First-principles data

calcium magnesium antimonide Ca2MgSb2 (space group P-3m1) / r²SCAN+rVV10 / formation energy -0.85 eV per atom
KAgAl2Cl8 (space group I-4) / r²SCAN+rVV10 / formation energy -1.75 eV per atom
samarium gold antimonide SmAuSb2 (space group P4/nmm) / r²SCAN+rVV10 / formation energy -0.79 eV per atom
LiMgCdIn intermetallic (space group F-43m) / GGA-PBEsol / formation energy -0.20 eV per atom
BaHF (space group F-43m) / r2SCAN meta-GGA / formation energy -2.39 eV per atom
lithium copper zirconium sulfide LiCuZrS3 (space group Cm) / r²SCAN+rVV10 / formation energy -1.37 eV per atom
Tc2O5F4 (space group P-1) / r²SCAN+rVV10 / formation energy -1.78 eV per atom
lithium lutetium telluride LiLuTe2 (space group P3m1) / r²SCAN+rVV10 / formation energy -1.42 eV per atom